Computed values

## Cs6PAs in P-6m2
PBE+D3(BJ) results
remark: doubtful
density of states within about 0.2 eV of the Fermi level: 0.114 states/eV per atom

## LiAuSb in P4/nmm, -1% biaxial strain in the (100) plane
r2SCAN results
density of states within about 0.2 eV of the Fermi level: 0.470 states/eV per atom
energy relative to the unstrained cell: 1.316 meV/atom
mean in-plane stress, positive in tension: -0.770 GPa

## Cd2STe in Cm
PBEsol results
density of states within about 0.2 eV of the Fermi level: 0.187 states/eV per atom
mean Fermi velocity: 5.286 10⁵ m/s

## Pd3Ni3GeSi2 in Pm, uniaxial [100] strain of +3%, laterally clamped
LDA results
density of states within about 0.2 eV of the Fermi level: 0.258 states/eV per atom

## In2NSb in R3m, -1.5% [11-20] uniaxial strain
r2SCAN results
density of states within about 0.2 eV of the Fermi level: 0.297 states/eV per atom
energy relative to the unstrained cell: 0.972 meV/atom
uniaxial stress, positive in tension: -0.863 GPa

## MgTiH3 in Cmcm, on the lattice of MgZrH3
PBEsol results
density of states within about 0.2 eV of the Fermi level: 0.384 states/eV per atom

## MoTaS2Se2 in P-6m2
PBE+D3(BJ) results
density of states within about 0.2 eV of the Fermi level: 0.447 states/eV per atom

## L21 MnCo2Si
r2SCAN results
density of states within about 0.2 eV of the Fermi level: 0.274 states/eV per atom
mean Fermi velocity: 5.844 10⁵ m/s
spin polarisation near the Fermi level: 98.87 %
largest spin moment on one atom: 3.171 μB
observed: ordered moment = 3.6 μB (L21, for Mn)

## SrPdZnGe2 in I-4m2, +3% [100] uniaxial strain
PBEsol results
density of states within about 0.2 eV of the Fermi level: 0.329 states/eV per atom
energy relative to the unstrained cell: 6.538 meV/atom
uniaxial stress, positive in tension: 3.416 GPa

## TaWTe4 in P-6m2, +2.25% shear strain between [1-100] and [0001]
r2SCAN+rVV10 results
density of states within about 0.2 eV of the Fermi level: 0.480 states/eV per atom

## LiPt7 in Fm-3m, +0.8% uniaxial strain along [110]
PBE results
density of states within about 0.2 eV of the Fermi level: 1.156 states/eV per atom
energy relative to the unstrained cell: 0.651 meV/atom
uniaxial stress, positive in tension: 1.730 GPa

## Ta4Nb2N3 in Cm, +1% biaxial strain in the (001) plane
PBEsol results
density of states within about 0.2 eV of the Fermi level: 0.371 states/eV per atom
energy relative to the unstrained cell: 3.440 meV/atom
mean in-plane stress, positive in tension: 4.523 GPa

## AgCu2Al in F-43m
r2SCAN results
density of states within about 0.2 eV of the Fermi level: 0.261 states/eV per atom
mean Fermi velocity: 12.72 10⁵ m/s

## KLaCr2O6 in P4/mmm, 8 GPa
r2SCAN results
density of states within about 0.2 eV of the Fermi level: 0.354 states/eV per atom
spin polarisation near the Fermi level: 100 %
largest spin moment on one atom: 1.612 μB

## SiSBr2 in C2/m
LDA results
density of states within about 0.2 eV of the Fermi level: 0.280 states/eV per atom

## LiVS2 in P-3m1
PBEsol results
density of states within about 0.2 eV of the Fermi level: 0.445 states/eV per atom
mean Fermi velocity: 2.957 10⁵ m/s

## WMo in Cmme, +2% biaxial strain in the (010) plane
PBEsol results
density of states within about 0.2 eV of the Fermi level: 0.572 states/eV per atom
mean Fermi velocity: 7.137 10⁵ m/s
energy relative to the unstrained cell: 18.41 meV/atom
mean in-plane stress, positive in tension: 9.208 GPa

## V2O5 in I4/mmm
PBE results
density of states within about 0.2 eV of the Fermi level: 0.283 states/eV per atom

## TaWN2 in Imm2, [100], [001] shear strain component = +4.5%
LAK results
density of states within about 0.2 eV of the Fermi level: 0.345 states/eV per atom
mean Fermi velocity: 5.355 10⁵ m/s

## GeIn2Te4, sheet
PBE results
density of states within about 0.2 eV of the Fermi level: 0.191 states/eV per atom

## PbSi4C4Sn in P3m1
PBEsol results
density of states within about 0.2 eV of the Fermi level: 0.189 states/eV per atom

## NbMoGe2Si2 in F222, -2.25% [100] uniaxial strain
PBE results
density of states within about 0.2 eV of the Fermi level: 0.458 states/eV per atom
energy relative to the unstrained cell: 7.370 meV/atom
uniaxial stress, positive in tension: -6.993 GPa

## AlNb2 in P63/mmc
PBEsol results
density of states within about 0.2 eV of the Fermi level: 0.745 states/eV per atom

## CsCl-type AuZn, biaxially strained by -1.2% in the (001) plane
PBEsol results
density of states within about 0.2 eV of the Fermi level: 0.232 states/eV per atom
mean Fermi velocity: 15.24 10⁵ m/s
mean in-plane stress, positive in tension: -0.970 GPa

## InGaP2 in R-3m
PBEsol results
density of states within about 0.2 eV of the Fermi level: 0.530 states/eV per atom
mean Fermi velocity: 7.159 10⁵ m/s

## HfTiN2 in P-3m1
LAK results
remark: doubtful
density of states within about 0.2 eV of the Fermi level: 0.329 states/eV per atom

## CuNiF4 in Cmmm, +3% [100] uniaxial strain
WC results
density of states within about 0.2 eV of the Fermi level: 0.918 states/eV per atom
spin polarisation near the Fermi level: -42.27 %
largest spin moment on one atom: 1.677 μB

## WNbCSi in R3m, +3.6% biaxial strain in the (0001) plane
r2SCAN results
density of states within about 0.2 eV of the Fermi level: 0.649 states/eV per atom
mean Fermi velocity: 3.945 10⁵ m/s
energy relative to the unstrained cell: 20.45 meV/atom
mean in-plane stress, positive in tension: 7.312 GPa

## CdZrH6 in R-3m
PBEsol results
density of states within about 0.2 eV of the Fermi level: 0.163 states/eV per atom

## Sn2SeTe3 in Pm
RPBE results
remark: doubtful
density of states within about 0.2 eV of the Fermi level: 0.123 states/eV per atom

## WMoN2 in Pmm2, +1% [100] uniaxial strain
PBEsol results
remark: doubtful: the average over energy may be far from the value at the Fermi level itself, and can even change the other way
density of states within about 0.2 eV of the Fermi level: 0.514 states/eV per atom

## WMo6 in Fmmm, +2.25% biaxial strain in the (001) plane
PBEsol results
density of states within about 0.2 eV of the Fermi level: 0.576 states/eV per atom
energy relative to the unstrained cell: 20.85 meV/atom
mean in-plane stress, positive in tension: 9.547 GPa